{"compound": "AuCrSnTe5", "space_group": "Pm", "method": "r2SCAN+rVV10", "net magnetization [μB/atom]": 0.0}
{"compound": "AsBGe3Mn6Nb6Si", "space_group": "P3, No. 143", "method": "DFT (r2SCAN)", "net magnetization [μB/atom]": 0.0}
{"compound": "FeGaIr2", "space_group": "P4/mcc, No. 124", "method": "DFT (r2SCAN)", "net magnetization [μB/atom]": 0.0}
{"compound": "CaFeO4Ru", "space_group": "Pmc2_1, No. 26", "method": "r2SCAN+U", "remark": "the magnetic order is undecided", "net magnetization [μB/atom]": 0.0}
{"compound": "BY6", "space_group": "Pmma, No. 51", "method": "DFT (r2SCAN)", "remark": "the magnetic order is undecided", "net magnetization [μB/atom]": 0.5}
{"compound": "O5RuSr", "space_group": "P4/mcc, No. 124", "method": "r2SCAN+U", "net magnetization [μB/atom]": 0.0}
{"compound": "Cd2Li6O8", "space_group": "R3m, No. 160", "method": "r2SCAN+rVV10", "net magnetization [μB/atom]": 0.0}
{"compound": "S5Sc2Ta", "space_group": "P6_3/mmc, No. 194", "method": "r2SCAN+rVV10", "remark": "the magnetic order is undecided", "net magnetization [μB/atom]": 0.0}
{"compound": "Ga3Ge2", "space_group": "C2, No. 5", "method": "DFT (r2SCAN)", "net magnetization [μB/atom]": 0.0}
{"compound": "Li2Cr2B4O9(OH)3", "space_group": "P1", "method": "r2SCAN+U", "remark": "the magnetic order is undecided", "net magnetization [μB/atom]": 0.2}
{"compound": "scandium trifluoride (ScF3)", "space_group": "P-62c, No. 190", "method": "DFT (r2SCAN)", "net magnetization [μB/atom]": 0.0}
{"compound": "AgOPt3", "space_group": "C2/m, No. 12", "method": "DFT (r2SCAN)", "remark": "the magnetic order is undecided", "net magnetization [μB/atom]": 0.0}
{"compound": "YAu3O3", "space_group": "P1", "method": "DFT (r2SCAN)", "net magnetization [μB/atom]": 0.0}
{"compound": "Co9Ta2Ti", "space_group": "P-3m1, No. 164", "method": "DFT (r2SCAN)", "net magnetization [μB/atom]": 0.5}
{"compound": "AsCrHf", "space_group": "Pnma, No. 62", "method": "DFT (PBEsol)", "net magnetization [μB/atom]": 0.0}
{"compound": "BaF8W", "space_group": "P2_1/c, No. 14", "method": "DFT (r2SCAN)", "net magnetization [μB/atom]": 0.0}
{"compound": "F3IMn2", "space_group": "C2, No. 5", "method": "r2SCAN+U", "net magnetization [μB/atom]": 0.0}
{"compound": "Na2P3Rb3Si", "space_group": "P2_1/c, No. 14", "method": "LAK", "net magnetization [μB/atom]": 0.0}
{"compound": "CaLaMnNbO6", "space_group": "P2_1, No. 4", "method": "r2SCAN+U", "net magnetization [μB/atom]": 0.0}
{"compound": "Cr3Se4", "space_group": "R-3, No. 148", "method": "DFT (r2SCAN)", "net magnetization [μB/atom]": 0.0}
{"compound": "Li3NiMnGaMo2O8", "space_group": "C222", "method": "r2SCAN+U", "remark": "the magnetic order is undecided", "net magnetization [μB/atom]": 0.0}
{"compound": "ClMoO2", "space_group": "Cm, No. 8", "method": "r2SCAN+rVV10", "remark": "the magnetic order is undecided", "net magnetization [μB/atom]": 0.1}
{"compound": "AlNiO6Ta", "space_group": "P2/c, No. 13", "method": "r2SCAN+U", "net magnetization [μB/atom]": 0.0}
{"compound": "Co3Ge", "space_group": "Immm, No. 71", "method": "DFT (r2SCAN)", "net magnetization [μB/atom]": 1.3}
{"compound": "Mg3B2N4", "space_group": "Pmm2", "method": "DFT (r2SCAN)", "net magnetization [μB/atom]": 0.0}
{"compound": "Au3LaZn5", "space_group": "P6_3/mmc, No. 194", "method": "DFT (r2SCAN)", "net magnetization [μB/atom]": 0.0}
{"compound": "AlGa2InO6", "space_group": "C2, No. 5", "method": "DFT (r2SCAN)", "net magnetization [μB/atom]": 0.0}
{"compound": "Be3Co3Rh4", "space_group": "P4/mmm, No. 123", "method": "DFT (PBEsol)", "net magnetization [μB/atom]": 0.0}
{"compound": "CaCoInSiV4", "space_group": "Pmma, No. 51", "method": "DFT (r2SCAN)", "net magnetization [μB/atom]": 0.0}
{"compound": "gallium sesquisulfide (Ga2S3)", "space_group": "Cmc2_1, No. 36", "method": "r2SCAN+rVV10", "net magnetization [μB/atom]": 0.0}
{"compound": "HfMo3O6", "space_group": "C2, No. 5", "method": "DFT (r2SCAN)", "net magnetization [μB/atom]": 0.0}
{"compound": "OsRuTi2", "space_group": "Fm-3m, No. 225", "method": "DFT (r2SCAN)", "net magnetization [μB/atom]": 0.0}